Simulation summary

crystal  symmetry  functional  result
As2Se2Te  R-3m, no. 166  r2SCAN+rVV10  electron density-of-states effective mass 0.29 m₀; CB effective density of states at 300 K 4e+18 per cm³; gap to the next-higher conduction band 0.41 eV; hole effective mass 0.34 m₀; m_h* (DOS) 1.3 m₀; effective density of states in the valence band at 300 K 3.8e+19 per cm³
RbGe3P3  Pmc21  r2SCAN+rVV10  electron density-of-states effective mass 0.50 m₀; CB effective density of states at 300 K 9e+18 per cm³; gap to the next-higher conduction band 0.77 eV; hole effective mass 1.0 m₀; m_h* (DOS) 2.0 m₀; effective density of states in the valence band at 300 K 6.9e+19 per cm³
elpasolite Cl6Cs2LuNa  Fm-3m, no. 225  r2SCAN+rVV10  electron density-of-states effective mass 3.2 m₀; CB effective density of states at 300 K 1.5e+20 per cm³; gap to the next-higher conduction band 0.00 eV; hole effective mass 2.4 m₀; m_h* (DOS) 8.8 m₀; effective density of states in the valence band at 300 K 6.6e+20 per cm³
C16H16N2O2S  P-1  r2SCAN+rVV10  electron density-of-states effective mass 5.1 m₀; CB effective density of states at 300 K 2.9e+20 per cm³; gap to the next-higher conduction band 0.14 eV; hole effective mass 5.8 m₀; m_h* (DOS) 6.6 m₀; effective density of states in the valence band at 300 K 4.2e+20 per cm³
Fe2RaSe4  I4/m, no. 87  r2SCAN+rVV10  electron density-of-states effective mass 5.6 m₀; CB effective density of states at 300 K 3.3e+20 per cm³; CB1–CB2 separation within the CBM spin channel 0.05 eV; hole effective mass 1.5 m₀; m_h* (DOS) 5.9 m₀; effective density of states in the valence band at 300 K 3.6e+20 per cm³
ISrTeTl  R3m, no. 160  r2SCAN+rVV10  electron density-of-states effective mass 4.5 m₀; CB effective density of states at 300 K 2.4e+20 per cm³; gap to the next-higher conduction band 0.32 eV; hole effective mass 0.81 m₀; m_h* (DOS) 0.87 m₀; effective density of states in the valence band at 300 K 2e+19 per cm³
beta-BiI  -  r2SCAN+rVV10  electron density-of-states effective mass 0.39 m₀; CB effective density of states at 300 K 6e+18 per cm³; gap to the next-higher conduction band 0.33 eV; hole effective mass 0.78 m₀; m_h* (DOS) 1.5 m₀; effective density of states in the valence band at 300 K 4.8e+19 per cm³
CCaF  C2/m, no. 12  r²SCAN  electron density-of-states effective mass 0.76 m₀; CB effective density of states at 300 K 1.7e+19 per cm³; gap to the next-higher conduction band 1.76 eV; hole effective mass 2.8 m₀; m_h* (DOS) 6.5 m₀; effective density of states in the valence band at 300 K 4.1e+20 per cm³
S8Sb3Tl3U  R-3m, no. 166  r2SCAN+rVV10  electron density-of-states effective mass 0.22 m₀; CB effective density of states at 300 K 2.6e+18 per cm³; CB1–CB2 separation within the CBM spin channel 0.35 eV; hole effective mass 19 m₀; m_h* (DOS) 11 m₀; effective density of states in the valence band at 300 K 9e+20 per cm³
MnRb2Te2  Ibam, no. 72  r2SCAN+rVV10  electron density-of-states effective mass 3.0 m₀; CB effective density of states at 300 K 1.3e+20 per cm³; CB1–CB2 separation within the CBM spin channel 0.01 eV; hole effective mass 5.8 m₀; m_h* (DOS) 8.2 m₀; effective density of states in the valence band at 300 K 5.9e+20 per cm³
CuGaMo2O8  C2/c, no. 15  r²SCAN  electron density-of-states effective mass 2.0 m₀; CB effective density of states at 300 K 7e+19 per cm³; gap to the next-higher conduction band 0.31 eV; hole effective mass 4.0 m₀; m_h* (DOS) 6.4 m₀; effective density of states in the valence band at 300 K 4e+20 per cm³
PtSe  P42/m, no. 84  r²SCAN  electron density-of-states effective mass 0.51 m₀; CB effective density of states at 300 K 9.1e+18 per cm³; gap to the next-higher conduction band 1.72 eV; hole effective mass 0.92 m₀; m_h* (DOS) 1.8 m₀; effective density of states in the valence band at 300 K 5.9e+19 per cm³
NiRb2S4V  Fddd, no. 70  r2SCAN+rVV10  electron density-of-states effective mass 6.6 m₀; CB effective density of states at 300 K 4.2e+20 per cm³; CB1–CB2 separation within the CBM spin channel 0.59 eV; hole effective mass 5.4 m₀; m_h* (DOS) 8.7 m₀; effective density of states in the valence band at 300 K 6.5e+20 per cm³
F8LiNaZn2  C2/m, no. 12  r²SCAN  electron density-of-states effective mass 10 m₀; CB effective density of states at 300 K 7.9e+20 per cm³; CB1–CB2 separation within the CBM spin channel 0.03 eV; hole effective mass 8.4 m₀; m_h* (DOS) 7.5 m₀; effective density of states in the valence band at 300 K 5.1e+20 per cm³
Ag2AuCl8Na  P2/m, no. 10  r2SCAN+rVV10  electron density-of-states effective mass 11 m₀; CB effective density of states at 300 K 9.2e+20 per cm³; CB1–CB2 separation within the CBM spin channel 0.00 eV; hole effective mass 7.5 m₀; m_h* (DOS) 11 m₀; effective density of states in the valence band at 300 K 9.4e+20 per cm³
C18H16N2O2S2  P-1, no. 2  r2SCAN+rVV10  electron density-of-states effective mass 4.7 m₀; CB effective density of states at 300 K 2.5e+20 per cm³; gap to the next-higher conduction band 0.10 eV; hole effective mass 3.8 m₀; m_h* (DOS) 4.2 m₀; effective density of states in the valence band at 300 K 2.2e+20 per cm³
AgNa4O6Te  C2/c, no. 15  r²SCAN  electron density-of-states effective mass 6.1 m₀; CB effective density of states at 300 K 3.8e+20 per cm³; CB1–CB2 separation within the CBM spin channel 0.04 eV; energy separation to the opposite-spin conduction band minimum 1.35 eV; hole effective mass 8.4 m₀; m_h* (DOS) 8.4 m₀
C4H7N5O  P-1, no. 2  r2SCAN+rVV10  electron density-of-states effective mass 2.4 m₀; CB effective density of states at 300 K 9.3e+19 per cm³; gap to the next-higher conduction band 0.31 eV; hole effective mass 3.8 m₀; m_h* (DOS) 4.3 m₀; effective density of states in the valence band at 300 K 2.2e+20 per cm³
Cu3O16P4Sr3  P21/c, no. 14  r²SCAN  electron density-of-states effective mass 14 m₀; CB effective density of states at 300 K 1.3e+21 per cm³; CB1–CB2 separation within the CBM spin channel 0.00 eV; energy separation to the opposite-spin conduction band minimum 0.00 eV; hole effective mass 4.9 m₀; m_h* (DOS) 6.1 m₀
2H-AgGaO2  P63/mmc, no. 194  r²SCAN  electron density-of-states effective mass 0.37 m₀; CB effective density of states at 300 K 5.7e+18 per cm³; gap to the next-higher conduction band 1.80 eV; hole effective mass 1.7 m₀; m_h* (DOS) 7.7 m₀; effective density of states in the valence band at 300 K 5.4e+20 per cm³
H8Li5Mn  Cmmm, no. 65  r²SCAN  electron density-of-states effective mass 5.2 m₀; CB effective density of states at 300 K 3e+20 per cm³; CB1–CB2 separation within the CBM spin channel 0.13 eV; hole effective mass 24 m₀; m_h* (DOS) 9.1 m₀; effective density of states in the valence band at 300 K 6.9e+20 per cm³
BeHgTe2  Cm, no. 8  r2SCAN+rVV10  electron density-of-states effective mass 0.29 m₀; CB effective density of states at 300 K 3.8e+18 per cm³; gap to the next-higher conduction band 0.08 eV; hole effective mass 0.32 m₀; m_h* (DOS) 0.60 m₀; effective density of states in the valence band at 300 K 1.2e+19 per cm³
Al2Br8Cd  C2/m, no. 12  r2SCAN+rVV10  electron density-of-states effective mass 0.63 m₀; CB effective density of states at 300 K 1.2e+19 per cm³; gap to the next-higher conduction band 1.18 eV; hole effective mass 3.0 m₀; m_h* (DOS) 3.2 m₀; effective density of states in the valence band at 300 K 1.5e+20 per cm³
CdMnPoO6  P-31c  r²SCAN  electron density-of-states effective mass 0.56 m₀; CB effective density of states at 300 K 1e+19 per cm³; CB1–CB2 separation within the CBM spin channel 0.28 eV; hole effective mass 3.9 m₀; m_h* (DOS) 4.6 m₀; effective density of states in the valence band at 300 K 2.4e+20 per cm³
BaO4U  Pbcm, no. 57  r²SCAN  electron density-of-states effective mass 24 m₀; CB effective density of states at 300 K 3e+21 per cm³; gap to the next-higher conduction band 0.00 eV; hole effective mass 2.7 m₀; m_h* (DOS) 3.5 m₀; effective density of states in the valence band at 300 K 1.7e+20 per cm³
Li5VCl8  Cmmm  r2SCAN+U  electron density-of-states effective mass 12 m₀; CB effective density of states at 300 K 1e+21 per cm³; CB1–CB2 separation within the CBM spin channel 1.15 eV; hole effective mass 33 m₀; m_h* (DOS) 18 m₀; effective density of states in the valence band at 300 K 1.9e+21 per cm³
AcGaO3  Pm-3m, no. 221  r²SCAN  electron density-of-states effective mass 0.28 m₀; CB effective density of states at 300 K 3.7e+18 per cm³; gap to the next-higher conduction band 0.65 eV; hole effective mass 1.3 m₀; m_h* (DOS) 13 m₀; effective density of states in the valence band at 300 K 1.2e+21 per cm³
Br6InNa2Tl3  C2/m, no. 12  r2SCAN+rVV10  electron density-of-states effective mass 0.62 m₀; CB effective density of states at 300 K 1.2e+19 per cm³; gap to the next-higher conduction band 0.25 eV; hole effective mass 0.51 m₀; m_h* (DOS) 1.0 m₀; effective density of states in the valence band at 300 K 2.6e+19 per cm³
F7Rb3Ti  P4/mbm, no. 127  r²SCAN  electron density-of-states effective mass 42 m₀; CB effective density of states at 300 K 6.9e+21 per cm³; gap to the next-higher conduction band 0.00 eV; hole effective mass 5.8 m₀; m_h* (DOS) 22 m₀; effective density of states in the valence band at 300 K 2.5e+21 per cm³
SrBe2N2  I4/mcm  r²SCAN  electron density-of-states effective mass 0.48 m₀; CB effective density of states at 300 K 8.4e+18 per cm³; gap to the next-higher conduction band 1.13 eV; hole effective mass 2.4 m₀; m_h* (DOS) 6.6 m₀; effective density of states in the valence band at 300 K 4.2e+20 per cm³
Ga12O19Sr  P63/mmc, no. 194  r²SCAN  electron density-of-states effective mass 0.28 m₀; CB effective density of states at 300 K 3.8e+18 per cm³; gap to the next-higher conduction band 0.29 eV; hole effective mass 2.9 m₀; m_h* (DOS) 3.2 m₀; effective density of states in the valence band at 300 K 1.4e+20 per cm³
AcCl6Fr2Li  Fm-3m, no. 225  r2SCAN+rVV10  electron density-of-states effective mass 0.36 m₀; CB effective density of states at 300 K 5.3e+18 per cm³; gap to the next-higher conduction band 0.20 eV; hole effective mass 2.7 m₀; m_h* (DOS) 11 m₀; effective density of states in the valence band at 300 K 8.7e+20 per cm³